Simulation summary

diamond cubic Si (Fd-3m), Au on Si's site next to interstitial Si, net spin 1 μB at charge 0 and 0 μB at charge -1, in a metastable form at charge -1 / DD-r2SCAN (remark: it has rearranged away from the named sites; one charge is never the lowest (negative U)) / configuration coordinate displacement ΔQ for the 0/-1 transition 0.24 amu^½ Å / maximum displacement of any atom between the q = 0 and q = -1 geometries 0.01 Å
alpha-alumina (#167), As_Al defect, total spin moment of 1 μB in the +1 charge state and 0 μB in the 0 charge state / DFT-HSE06 (remark: one charge is never the lowest (negative U)) / configuration coordinate displacement ΔQ for the +1/0 transition 1.46 amu^½ Å / maximum displacement of any atom between the q = +1 and q = 0 geometries 0.14 Å
3C-SiC (F-43m), Be on Si's site, net spin 2 μB at charge 0 and 1 μB at charge -1 / DFT-r2SCAN (remark: the spin is unsure) / configuration coordinate displacement ΔQ for the 0/-1 transition 0.84 amu^½ Å / maximum displacement of any atom between the q = 0 and q = -1 geometries 0.19 Å
monoclinic hafnium oxide (#14), (Mg_Hf–Ti_Hf) defect complex, total spin moment of 0 μB in the -2 charge state and 1 μB in the -3 charge state / HISS (remark: the pair isn't bound at some charges) / configuration coordinate displacement ΔQ for the -2/-3 transition 1.66 amu^½ Å / maximum displacement of any atom between the q = -2 and q = -3 geometries 0.12 Å
bixbyite In2O3 (Ia-3), Te on O's site, net spin 1 μB at charge +3 and 0 μB at charge +2, in a metastable form at charge +2 / DFT-r2SCAN (remark: it has rearranged away from the named sites; one charge is never the lowest (negative U)) / configuration coordinate displacement ΔQ for the +3/+2 transition 4.75 amu^½ Å / maximum displacement of any atom between the q = +3 and q = +2 geometries 0.37 Å
beta-silicon nitride (#176), (C_Si–Hf_Si) defect complex, net spin moment: 1 μB for charge +1, 0 μB for charge 0, metastable defect configuration for charge +1 / HISS / configuration coordinate displacement ΔQ for the +1/0 transition 2.52 amu^½ Å / maximum displacement of any atom between the q = +1 and q = 0 geometries 0.16 Å